| Compound | Space group | Functional | Result |
|---|---|---|---|
| ZnSn$_3$O$_4$ | Fm-3m | r²SCAN with independent particles and HSE06's gap, at long wavelengths | long-wave birefringence by independent particles 0.000; long-wave refractive index by independent particles 2.53 |
| Zn$_3$Ge$_2$Te$_5$ | R3m | r²SCAN with independent particles and HSE06's gap, at long wavelengths | long-wave birefringence by independent particles 0.343; long-wave refractive index by independent particles 3.73 |
| CsScP$_2$Se$_6$ | P312 | an independent-particle absorption spectrum (r²SCAN+rVV10, shifted to HSE06's gap) | long-wave birefringence by independent particles 0.306; spread of the onset of absorption between polarisations 0.00 eV; long-wave refractive index by independent particles 2.31; electronic permittivity by independent particles 5.33; calculated height of the onset of absorption above the band gap 0.11 eV |
| Rb$_3$MgTiBr$_9$ | P-31m | r²SCAN with independent particles and HSE06's gap, at long wavelengths | long-wave birefringence by independent particles 0.002; long-wave refractive index by independent particles 1.90 |
| Hg$_2$NbSbO$_6$ | C2 | r²SCAN with independent particles and HSE06's gap, at long wavelengths | long-wave birefringence by independent particles 0.309; long-wave refractive index by independent particles 2.06 |
| Ba$_{16}$GeO$_{17}$ | P1 | r²SCAN+rVV10 with independent particles and HSE06's gap, at long wavelengths | long-wave birefringence by independent particles 0.003; long-wave refractive index by independent particles 1.98 |
| CdScInO$_4$ | Pnma | an independent-particle absorption spectrum (r²SCAN, shifted to HSE06's gap) | long-wave birefringence by independent particles 0.085; spread of the onset of absorption between polarisations 0.45 eV; long-wave refractive index by independent particles 2.09; electronic permittivity by independent particles 4.35; absorption coefficient at 589 nm 0.00 per μm; birefringence at 589 nm, if that lies below the direct gap 0.085 |
| Na$_3$Nb$_3$MoTe$_8$ | P6$_3$/mmc | r²SCAN+rVV10 with independent particles and HSE06's gap, at long wavelengths | long-wave birefringence by independent particles 0.825; long-wave refractive index by independent particles 3.57 |
| Cd$_2$GeAs$_4$ | Pnma | r²SCAN+rVV10 with independent particles and HSE06's gap, at long wavelengths | long-wave birefringence by independent particles 0.195; long-wave refractive index by independent particles 3.64 |
| Sr$_2$NbVO$_6$ | I4/m | r²SCAN+U with independent particles and r²SCAN+U's gap, at long wavelengths | long-wave birefringence by independent particles 0.020; long-wave refractive index by independent particles 2.39 |
| GaGeSe | R-3m | r²SCAN+D4 with independent particles and HSE06's gap, at long wavelengths | long-wave birefringence by independent particles 0.066; long-wave refractive index by independent particles 3.00 |
| La$_3$InSiTe$_7$ | P6$_3$ | r²SCAN with independent particles and HSE06's gap, at long wavelengths | long-wave birefringence by independent particles 0.007; long-wave refractive index by independent particles 3.47 |
| BaPrAuS$_3$ | Cmcm | r²SCAN+rVV10 with independent particles and HSE06's gap, at long wavelengths | long-wave birefringence by independent particles 0.070; long-wave refractive index by independent particles 2.56 |
| V$_2$WO$_6$ | P-31m | r²SCAN+U with independent particles and r²SCAN+U's gap, at long wavelengths | long-wave birefringence by independent particles 0.214; long-wave refractive index by independent particles 3.03 |
| Ba6Y17InO32 | Pm | r²SCAN+rVV10 with independent particles and HSE06's gap, at long wavelengths | long-wave birefringence by independent particles 0.037; long-wave refractive index by independent particles 2.02 |
| Ca3IrO6 | R-3 | r²SCAN with independent particles and HSE06's gap, at long wavelengths | long-wave birefringence by independent particles 0.067; long-wave refractive index by independent particles 2.21 |
| TlYSiO$_4$ | Pnma | r²SCAN with independent particles and HSE06's gap, at long wavelengths | long-wave birefringence by independent particles 0.040; long-wave refractive index by independent particles 2.03 |
| indium vanadate-V | - | r²SCAN with independent particles and G0W0's gap, at long wavelengths | long-wave birefringence by independent particles 0.193; long-wave refractive index by independent particles 2.40 |
| barium cuprate | Cmcm | r²SCAN+U with independent particles and r²SCAN+U's gap, at long wavelengths | long-wave birefringence by independent particles 0.813; long-wave refractive index by independent particles 2.36 |
| ilmenite-type CuVO3 | R-3 | r²SCAN+U with independent particles and r²SCAN+U's gap, at long wavelengths | long-wave birefringence by independent particles 0.364; long-wave refractive index by independent particles 4.36 |
| In2SnSe3 | P3m1 | r²SCAN+rVV10 with independent particles and HSE06's gap, at long wavelengths | long-wave birefringence by independent particles 0.256; long-wave refractive index by independent particles 2.97 |
| Fe$_5$O$_6$ | Cmc2$_1$ | r²SCAN+U with independent particles and r²SCAN+U's gap, at long wavelengths | long-wave birefringence by independent particles 0.066; long-wave refractive index by independent particles 2.44 |
| Li6Zn2In4Ga8Se12S5 | P3m1 | r²SCAN with independent particles and HSE06's gap, at long wavelengths | long-wave birefringence by independent particles 0.020; long-wave refractive index by independent particles 2.57 |
| Mg$_3$Ga$_2$Te$_4$ | I4$_1$/amd | r²SCAN+rVV10 with independent particles and HSE06's gap, at long wavelengths | long-wave birefringence by independent particles 0.225; long-wave refractive index by independent particles 2.71 |